## melt-quenched amorphous InGaZnO4 (quench rate 270 K/ps), O atom (bonded to 2 In and 1 Zn; 2.42 Å from the defect) at an O vacancy (charge +2; the missing O was bonded to 3 In; nearest metals In at 2.3 Å, In at 2.5 Å, In at 2.7 Å, In at 3.2 Å and Ga at 3.5 Å)
HSE06 on r2SCAN geometries results
remark: such values missed their lab check; a learned potential made the glass
¹⁷O NMR quadrupolar coupling parameter C_Q: 6.67 MHz